Simulation summary

Bi3Fe2NiS8 (R3m); PW91 (remark: doubtful); magnetization M: 0.49 μB per atom
BGa3P4 (P-43m, No. 215); PBEsol (remark: doubtful); mean electronic dielectric constant ε_∞: 11.20; isotropically averaged refractive index n(λ → ∞): 3.346
CoMoSi (F-43m, No. 216); PET-OMat-S (machine-learned potential); lowest ω_opt(Γ) (< 0 if imaginary): 256.7 cm-1
(100) CoFe surface (Cmmm, No. 65), 5.6 Å film; SevenNet-0 (machine-learned potential); surface energy σ: 2.66 J m-2